First-principles data

When the (010) surface of Ti$_2$HfMoC$_4$ (C2/m) (slab thickness = 6.2 Å) is calculated with r2SCAN, the WF is 3.89 eV.
When the (110) surface of LaTa$_2$Fe$_3$ (P4/mmm) (slab thickness = 4.3 Å) is calculated with r2SCAN (remark: doubtful: the reference from which the result counts may be unsound), the surface energy per unit area is 1.41 J/m2.
We ran PBEsol on a lithium substitutional on magnesium in MgPtAgGa (F$\bar{4}$3m) (1 out of 8) and found that its substitution energy is -0.02 eV.
We ran LDA on the (100) surface of Y$_2$IrNi (P2$_1$/m) (slab thickness = 10.4 Å) and found that its DOS near E$_F$ (about ±0.2 eV) is 0.576 states/eV per atom.
When the (100) surface of Ta$_2$Si (I4/mcm) (slab thickness = 12.3 Å) is calculated with r2SCAN, the average nearest-neighbor distance ⟨d$_{NN}$⟩ is 2.591 Å, the geometric slab thickness excluding atomic radii is 10.56 Å and the minimum nearest-neighbour distance is 2.522 Å.
We ran SG4 on a 2D slab of Pb$_2$GeBr$_6$ (P$\bar{3}$1m) (layer count 4) and found that its ionisation energy is 6.05 eV.
We ran HLE16 on a 2D slab of CuAsF$_5$ (C2/c) (1L) (remark: not the ground state) and found that its ionisation energy is 10.85 eV.
When a thin film exposing the (100) face of YRh$_2$Ga$_2$ (~8 Å thick, indexed on the ordered crystal's axes, outermost Ga replaced by Al) is calculated with PBEsol, the theoretical energy gap is 0.00 eV.